crystal & space group & case & functional & remark & result \\
\hline
corundum (Al2O3) & - & defect pair of a Ca-on-Al substitution and a Ge-on-Al substitution, charge 0, atom: O with 2 Al at 1.84 to 1.89 Å, 1 Ge at 1.92 Å and 1 Ca at 2.33 Å, 1.9 Å from the defect & HSE06 ΔSCF on r2SCAN geometries & such values missed their lab check & core-level O 1s binding-energy shift (relative to the perfect crystal) -0.13 eV \\
Al2O3/As-terminated GaAs(001) & - & O atom (bonded to 3 Al at 1.75 to 1.85 Å; 3.1 Å from the defect's centre; 1.9 Å into the amorphous Al2O3 from the interface) at an As dangling bond (backed by two Ga and one As) (charge -1; 0.7 Å into the GaAs from the interface) in a stack & PBEsol ΔSCF on HSE06 geometries & atoms' shifts narrowly missed their lab check; one small model of the interface & core-level O 1s binding-energy shift (relative to the same atom without the defect) -0.68 eV; initial-state part of the O 1s shift (relative to the same atom without the defect) -0.63 eV; final-state (screening) part of the O 1s shift (relative to the same atom without the defect) -0.05 eV \\
TaN(001)/a-Al2O3/TaN(001) stack & - & O atom (bonded to 4 Al at 1.87 to 2.10 Å; 5.4 Å into the amorphous Al2O3 from the electrode's outer plane) in a stack & LAK ΔSCF on r2SCAN geometries & atoms' shifts narrowly missed their lab check; one small model of the interface; the stack has a lower, rebuilt form; the shift's zero is unsure by a few tenths of an eV & core-level O 1s binding-energy shift (relative to the mean line 3 to 5.5 Å from the metal in the amorphous Al2O3) -0.06 eV \\
amorphous Ga2O3 & - & O atom (neighbours Ga at 1.81 Å (which has 4 O), Ga at 1.92 Å (5 O), Ga at 2.09 Å (4 O); 2.53 Å from the defect) at an O vacancy with one H 3.0 Å away (charge -1; as H on metal; the missing O was bonded to 3 Ga; the metals nearest to the vacant site are Ga at 1.0 Å, Ga at 1.8 Å, Ga at 2.5 Å, Ga at 3.0 Å and Ga at 3.2 Å) & HSE06 ΔSCF on r2SCAN geometries & not checked against measurements; a learned potential made the glass; metals trap two of the electrons; includes a lasting rearrangement of the glass; without the cell's charged background, about 0.2 eV higher per unit of positive charge & core-level O 1s binding-energy shift (relative to its element's mean in the defect-free film) -1.19 eV \\
m-HfO2(001) on a-SiO2 & - & O atom (bonded to 2 Hf at 1.92 to 1.97 Å with an angle of 109°; 3.2 Å from the defect's centre; 0.3 Å into the monoclinic HfO2 from the interface) at an O vacancy (charge -2; 3.5 Å into the monoclinic HfO2 from the interface) in a stack & PBEsol ΔSCF on HSE06 geometries & atoms' shifts narrowly missed their lab check; one small model of the interface & core-level O 1s binding-energy shift (relative to the mean line inside the monoclinic HfO2 without the defect) -1.59 eV; initial-state part of the O 1s shift (relative to the mean line inside the monoclinic HfO2 without the defect) -1.31 eV; final-state (screening) part of the O 1s shift (relative to the mean line inside the monoclinic HfO2 without the defect) -0.28 eV \\
clean m-ZrO2(-111) & - & O atom (bonded to C, and to Zr of the surface) of intact adsorbed CF3COOH, surface concentration Γ = 0.75 nm⁻² & r2SCAN ΔSCF on r2SCAN+rVV10 geometries & not checked against measurements; at best metastable, as a reacted form is lower; a bond of the surface opens & core-level O 1s binding-energy shift (relative to O bonded to C in gaseous CF3COOH) -3.00 eV; initial-state part of the O 1s shift (relative to O bonded to C in gaseous CF3COOH) -0.93 eV; final-state (screening) part of the O 1s shift (relative to O bonded to C in gaseous CF3COOH) -2.07 eV \\
zinc-blende GaAs & F-43m & Be on Ga's site next to O on As's site, charge 0, atom: O with 3 Ga at 2.01 Å, part of the defect & PBEsol ΔSCF on r2SCAN geometries & such values missed their lab check; one k-point can split like atoms by about 0.3 eV; less sure, as charge may have moved towards the hole & core-level O 1s binding-energy shift (relative to O on As's site at charge +1) -0.19 eV \\
amorphous InGaZnO_x (In/Ga/Zn molar ratio 5/1/6) & - & random atom, in the absence of defects & LAK ΔSCF on r2SCAN geometries & not checked against measurements; a learned potential made the glass & core-level O 1s binding-energy shift (relative to its element's mean in the defect-free film, mean over 56 sites) -0.03 eV; core-level O 1s binding-energy shift (relative to its element's mean in the defect-free film, lowest of 56 sites) -0.74 eV; core-level O 1s binding-energy shift (relative to its element's mean in the defect-free film, highest of 56 sites) 0.94 eV; scatter (1σ) of the core-level O 1s binding-energy shift (over 56 sites) 0.31 eV; core-level O 1s binding-energy shift (relative to its element's mean in the defect-free film, mean over the 3 sites where it's bonded to 2 In and 1 Zn) -0.38 eV; core-level O 1s binding-energy shift (relative to its element's mean in the defect-free film, mean over the 11 sites where it's bonded to 2 In and 2 Zn) -0.04 eV \\
amorphous In-Zn oxide (In:Zn = 2:1) & - & O atom (neighbours In at 2.08 Å (which has 6 O), In at 2.12 Å (5 O), In at 2.14 Å (5 O)), defect-free, quenched sample 4 & HSE06 ΔSCF on r2SCAN geometries & not checked against measurements; a learned potential made the glass & core-level O 1s binding-energy shift (relative to its element's mean in the defect-free film) -0.66 eV \\
amorphous InGaZnO_x (In/Ga/Zn molar ratio 2/3/1) & - & O atom (neighbours Ga at 1.87 Å (which has 6 O), In at 2.08 Å (6 O), In at 2.12 Å (5 O); 3.84 Å from the defect) at an O vacancy (charge +2; the missing O was bonded to 2 In and 2 Zn; nearest metals In at 1.8 Å, Zn at 2.0 Å, Zn at 2.3 Å, In at 3.0 Å and Ga at 3.3 Å) & r2SCAN ΔSCF & not checked against measurements; a learned potential made the glass; without the cell's charged background, about 0.2 eV higher per unit of positive charge & core-level O 1s binding-energy shift (relative to its element's mean in the defect-free film) -0.71 eV \\
amorphous In-Zn oxide (In:Zn = 1:3) & - & O atom (neighbours Zn at 1.87 Å (which has 4 O), Zn at 1.92 Å (4 O), Zn at 1.96 Å (4 O); 3.88 Å from the defect) at an O vacancy holding one H (charge -1; as H on metal; the missing O was bonded to 1 In and 3 Zn; nearest metals In at 1.5 Å, Zn at 1.8 Å, Zn at 1.9 Å, Zn at 2.2 Å and In at 3.3 Å) & r2SCAN ΔSCF & not checked against measurements; a learned potential made the glass; it may ionize in a larger cell; metals trap two of the electrons, and in HSE06 such forms are almost never as stable as charge +1; without the cell's charged background, about 0.2 eV higher per unit of positive charge & core-level O 1s binding-energy shift (relative to its element's mean in the defect-free film) -0.75 eV \\
SiO2 on (001) silicon & - & O atom (bonded to 2 Si at 1.61 to 1.62 Å with an angle of 136°; 3.6 Å from the defect's centre; 0.3 Å into the Si from the interface) at B on Si's site with added H (charge 0; 3.5 Å into the Si from the interface) in a stack & PBEsol ΔSCF on HSE06 geometries & atoms' shifts narrowly missed their lab check; one small model of the interface & core-level O 1s binding-energy shift (relative to the same atom without the defect) 0.08 eV; initial-state part of the O 1s shift (relative to the same atom without the defect) 0.07 eV; final-state (screening) part of the O 1s shift (relative to the same atom without the defect) 0.01 eV \\
clean (0001) surface of hexagonal La2O3 & - & O atom (bonded to Ru, and to La of the surface; one of 3 alike) of intact adsorbed RuO4, surface concentration Γ = 0.83 nm⁻² & r2SCAN ΔSCF on r2SCAN+rVV10 geometries & not checked against measurements; a little less sure, as it converged slowly & core-level O 1s binding-energy shift (relative to O bonded to Ru in gaseous RuO4) -4.27 eV; final-state (screening) part of the O 1s shift (relative to O bonded to Ru in gaseous RuO4) -2.85 eV \\
amorphous In-Ga oxide (In:Ga = 2:1) & - & O atom (neighbours Ga at 1.93 Å (which has 4 O), In at 2.11 Å (5 O), In at 2.23 Å (5 O), In at 2.31 Å (6 O); 2.26 Å from the defect) at an O vacancy holding one H (charge +1; as H on metal; the missing O was bonded to 4 In; nearest metals In at 2.1 Å, In at 2.1 Å, In at 2.4 Å, In at 2.5 Å and Ga at 3.4 Å) & r2SCAN ΔSCF & not checked against measurements; a learned potential made the glass; without the cell's charged background, about 0.2 eV higher per unit of positive charge & core-level O 1s binding-energy shift (relative to its element's mean in the defect-free film) 0.41 eV \\
amorphous InGaZnO_x (In/Ga/Zn molar ratio 1/2/1) & - & O atom (neighbours Ga at 1.82 Å (which has 4 O), Ga at 1.86 Å (4 O), In at 2.42 Å (5 O); 2.65 Å from the defect) at an O vacancy holding one H (charge -1; as H on metal; the missing O was bonded to 2 In, 1 Ga and 1 Zn; nearest metals Zn at 1.9 Å, In at 2.3 Å, In at 2.3 Å, Ga at 2.5 Å and In at 3.4 Å) & LAK ΔSCF on r2SCAN geometries & not checked against measurements; a learned potential made the glass; it may ionize in a larger cell; metals trap two of the electrons, and in HSE06 such forms are almost never as stable as charge +1; without the cell's charged background, about 0.2 eV higher per unit of positive charge & core-level O 1s binding-energy shift (relative to its element's mean in the defect-free film) -0.36 eV \\
Hf0.5Zr0.5O2/SiO2/Si(001) & - & O atom (bonded to 3 Zr at 2.06 to 2.35 Å; 2.5 Å from the defect's centre; 3.8 Å into the amorphous Hf0.5Zr0.5O2 from the SiO2/Hf0.5Zr0.5O2 interface nearest the channel's lower face) at an O vacancy (charge +2; 2.8 Å into the amorphous Hf0.5Zr0.5O2 from the SiO2/Hf0.5Zr0.5O2 interface nearest the channel's lower face) in a stack & HSE06 ΔSCF & atoms' shifts narrowly missed their lab check; one small model of the interface; atoms move off their sites; the defect has rebonded away from its first site; a final state kept from drawing electrons into an empty level & core-level O 1s binding-energy shift (relative to the same atom without the defect) 0.31 eV \\
InGaZnO4 quenched into the amorphous state at 3 K ps⁻¹ & - & hydroxyl's O at interstitial H (charge -1; with two electrons trapped on metals) & LAK ΔSCF on r2SCAN geometries & a learned potential made the glass; without the cell's charged background, about 0.2 eV higher per unit of positive charge; some sites may ionize in a larger cell; some sites aren't minima in HSE06; most sites include a lasting rearrangement of the glass; most sites are probably less stable than at charge +1 & core-level O 1s binding-energy shift (relative to its element's mean in the defect-free film, mean over the 4 sites where it's bonded to 1 In and 1 Zn) 0.41 eV \\
amorphous Ga-Zn oxide (Ga:Zn = 2:1) & - & O atom (of those within 4 Å) whose 1s level changes most at an O vacancy holding one H (charge -1; with two electrons trapped on metals) & HSE06 ΔSCF on r2SCAN geometries & not checked against measurements; a learned potential made the glass; without the cell's charged background, about 0.2 eV higher per unit of positive charge; some sites may ionize in a larger cell; some sites include a lasting rearrangement of the glass & core-level O 1s binding-energy shift (relative to its element's mean in the defect-free film, mean over the 4 sites where it's bonded to 1 Ga and 2 Zn) -0.91 eV \\
a-In-Ga-O (cation ratio In:Ga = 1:2) & - & O atom (neighbours Ga at 1.84 Å (which has 5 O), Ga at 1.85 Å (4 O), In at 2.15 Å (6 O)), quenched sample no. 7, free of defects & HSE06 ΔSCF on r2SCAN geometries & not checked against measurements; a learned potential made the glass & core-level O 1s binding-energy shift (relative to its element's mean in the defect-free film) -0.06 eV \\
rutile TiO2 & - & vanadium-on-Ti substitution, charge +1, atom: O with 1 V at 1.76 Å and 2 Ti at 2.08 to 2.13 Å, 1.8 Å from the defect & r2SCAN ΔSCF & such values missed their lab check & core-level O 1s binding-energy shift (relative to the perfect crystal) 0.35 eV; initial-state part of the O 1s shift (relative to the perfect crystal) 0.58 eV; final-state (screening) part of the O 1s shift (relative to the perfect crystal) -0.23 eV \\
a-In-Ga-O (cation ratio In:Ga = 1:5) & - & O atom (of a hydroxyl; neighbours Ga at 1.93 Å (which has 4 O), Ga at 2.03 Å (5 O), In at 2.46 Å (6 O); H at 0.997 Å; 1.0 Å from the defect) at interstitial H (charge +1; as a hydroxyl; nearest metals Ga at 2.5 Å, In at 2.6 Å, Ga at 2.6 Å, Ga at 2.7 Å and In at 2.8 Å) & r2SCAN ΔSCF & a learned potential made the glass; without the cell's charged background, about 0.2 eV higher per unit of positive charge & core-level O 1s binding-energy shift (relative to its element's mean in the defect-free film) 1.87 eV \\
SiO2 on the (0001) and (000-1) surfaces of 4H-SiC & - & O atom (bonded to 2 Si at 1.59 to 1.64 Å with an angle of 168°; 2.8 Å from the defect's centre; 2.6 Å into the amorphous SiO2 from the interface at the Si face (0001) of 4H-SiC) at a Si dangling bond (backed by three C) with added SH (charge 0; 0.8 Å into the amorphous SiO2 from the interface at the Si face (0001) of 4H-SiC) in a stack & PBEsol ΔSCF on HSE06 geometries & atoms' shifts narrowly missed their lab check; one small model of the interface & core-level O 1s binding-energy shift (relative to the mean line inside the amorphous SiO2 without the defect) -0.91 eV; initial-state part of the O 1s shift (relative to the mean line inside the amorphous SiO2 without the defect) -0.49 eV; final-state (screening) part of the O 1s shift (relative to the mean line inside the amorphous SiO2 without the defect) -0.42 eV \\
HfO2/SiO2 on Si0.75Ge0.25(001) strained to Si & - & O atom (bonded to 2 Si at 1.66 Å with an angle of 165°; 3.2 Å from the defect's centre; 2.8 Å into the amorphous SiO2 from the SiO2/HfO2 interface nearest the channel's lower face) at a Si dangling bond (backed by two Ge and one Si) with added F (charge 0; at the Si0.75Ge0.25/SiO2 interface at the channel's lower face) in a stack & HSE06 ΔSCF & atoms' shifts narrowly missed their lab check; one small model of the interface; the alloy is an ordered stand-in & core-level O 1s binding-energy shift (relative to the same atom without the defect) -0.06 eV \\
SiO2 on Si0.75Ge0.25(001) pseudomorphic to Si & - & O atom (bonded to 3 Si at 1.76 to 1.88 Å; 2.6 Å from the defect's centre; 1.6 Å into the Si0.75Ge0.25 from the interface) at interstitial H (charge +1; 0.4 Å into the amorphous SiO2 from the interface) in a stack & PBEsol ΔSCF on HSE06 geometries & atoms' shifts narrowly missed their lab check; one small model of the interface; the alloy is an ordered stand-in; includes a wider rearrangement of the stack; a final state kept from drawing electrons into an empty level; includes this model's interface dipole & core-level O 1s binding-energy shift (relative to the mean line inside the amorphous SiO2 without the defect) 0.34 eV; initial-state part of the O 1s shift (relative to the mean line inside the amorphous SiO2 without the defect) 2.20 eV; final-state (screening) part of the O 1s shift (relative to the mean line inside the amorphous SiO2 without the defect) -1.86 eV \\
amorphous In2O3 & - & O atom (neighbours In at 2.05 Å (which has 4 O), In at 2.09 Å (5 O), In at 2.10 Å (6 O); 2.91 Å from the defect) at an O vacancy (charge 0; the missing O was bonded to 4 In; nearest metals In at 1.9 Å, In at 2.1 Å, In at 2.3 Å, In at 2.8 Å and In at 3.9 Å) & r2SCAN ΔSCF & not checked against measurements; a learned potential made the glass; the structure isn't a minimum in HSE06; it may ionize in a larger cell & core-level O 1s binding-energy shift (relative to its element's mean in the defect-free film) -0.20 eV \\
amorphous In-Ga-Zn oxide (In:Ga:Zn = 2:1:1) & - & O atom (neighbours In at 2.00 Å (which has 4 O), In at 2.08 Å (6 O), In at 2.14 Å (4 O); 3.24 Å from the defect) at an O vacancy holding one H (charge -1; as H on metal; the missing O was bonded to 3 In and 1 Zn; nearest metals Zn at 1.7 Å, In at 1.9 Å, In at 2.0 Å, In at 2.4 Å and Ga at 3.7 Å) & r2SCAN ΔSCF & not checked against measurements; a learned potential made the glass; it may ionize in a larger cell; metals trap two of the electrons, and in HSE06 such forms are almost never as stable as charge +1; without the cell's charged background, about 0.2 eV higher per unit of positive charge & core-level O 1s binding-energy shift (relative to its element's mean in the defect-free film) -0.98 eV \\
amorphous InGaZnO_x (In/Ga/Zn molar ratio 2/1/3) & - & O atom (neighbours Ga at 1.81 Å (which has 4 O), Zn at 2.01 Å (4 O), Zn at 2.09 Å (4 O), Zn at 2.13 Å (5 O)), quenched sample no. 5, free of defects & r2SCAN ΔSCF & not checked against measurements; a learned potential made the glass & core-level O 1s binding-energy shift (relative to its element's mean in the defect-free film) 0.17 eV \\
clean (100) surface of TiN & - & O atom (in C11H10Co2O5; bonded to C, and to Ti of the surface; O-C 1.19 Å, O-surface Ti 2.28 Å; one of 3 alike) of the adsorbed product of the step CCTBA → CO* + C11H10Co2O5* (CCTBA dissociates at its Co-C bond), surface concentration Γ = 0.86 nm⁻² & r2SCAN ΔSCF on r2SCAN+rVV10 geometries & not checked against measurements; the product may have lower forms & core-level O 1s binding-energy shift (relative to O bonded to C in gaseous CCTBA, after adding the adsorbate-free surface's work function) -3.81 eV; initial-state part of the O 1s shift (relative to O bonded to C in gaseous CCTBA, after adding the adsorbate-free surface's work function) -1.76 eV; final-state (screening) part of the O 1s shift (relative to O bonded to C in gaseous CCTBA, after adding the adsorbate-free surface's work function) -2.05 eV \\
hydroxylated monoclinic HfO2 (-111) facet with 2.3 terminal OH and 2.3 μ-OH groups per nm² & - & surface O atom (bonded to H and Hf, and to Hf of the adsorbate; 0.1 Å above the adsorbate-free surface's top heavy atom) beside the adsorbed product of the step O-HfBr3* + H2O → O-HfBr2(OH)* + HBr (earlier: HfBr4 binds at O-H and loses Br as HBr), surface concentration Γ = 0.76 nm⁻² & r2SCAN ΔSCF on r2SCAN+rVV10 geometries & its lab check passed, but had no case like this; the product may have lower forms & core-level O 1s binding-energy shift (relative to the substrate's own line) 1.92 eV; initial-state part of the O 1s shift (relative to the substrate's own line) 0.92 eV \\
Ge(100)-(2×1) with the dangling bond of every dimer atom saturated by one H & - & O atom (in C4H10AlO; bonded to C and Al) of the adsorbed product of the step Ge-H* + AlMe2(OiPr) → Ge-AlMe(OiPr)* + CH4, surface concentration Γ = 0.78 nm⁻² & PBEsol ΔSCF on r2SCAN+rVV10 geometries & not checked against measurements; the product may have lower forms & core-level O 1s binding-energy shift (relative to O bonded to C and Al in gaseous AlMe2(OiPr)) -1.05 eV \\
amorphous InGaZnO_x (In/Ga/Zn molar ratio 2/1/2) & - & O atom (neighbours Zn at 1.97 Å (which has 4 O), Zn at 2.09 Å (5 O), In at 2.10 Å (5 O), In at 2.18 Å (6 O)), quenched sample no. 7, free of defects & HSE06 ΔSCF on r2SCAN geometries & not checked against measurements; a learned potential made the glass & core-level O 1s binding-energy shift (relative to its element's mean in the defect-free film) -0.47 eV \\
bare wurtzite ZnO(10-10) & - & O atom (in C5H7O2; bonded to C, and to Zn of the surface; one of 2 alike) of reacted acetylacetone (enol) (split into C5H7O2 (on Zn) and H (on O)), coverage 0.75 per nm² & HSE06 ΔSCF on r2SCAN+rVV10 geometries & not checked against measurements; other products may be lower & core-level O 1s binding-energy shift (relative to O bonded to C in gaseous Hacac) -0.34 eV \\